First-principles data

Co4PtCu (space group P-6, hexagonal)
functional: DFT (PBEsol)
lowest optical phonon at the zone centre (negative if imaginary): 135.0 cm⁻¹